Calculated properties

According to r2SCAN+rVV10, the band of the Si-O stretch of OH bonded to Si (mixed with the motion of the slab's own bonds; 3 modes per cell) at the reacting site after the step Y-O-H* + HfCl4 → Y-O-HfCl3* + HCl (earlier: YCp3 binds at O-H and loses Cp as CpH, then H2O replaces the grafted group's Cp with OH, releasing CpH (twice)) on α-cristobalite SiO₂(101) surface with 4.9 single silanol groups per nm² (1.6 nm² cell) (remark: such values missed their lab check in r2SCAN+rVV10; one OH had gained or lost an atom beforehand, which the equation doesn't show; the product may have lower forms) has a harmonic wavenumber of the band's lowest mode of 902 cm-1 and a harmonic wavenumber of the band's highest mode of 942 cm-1.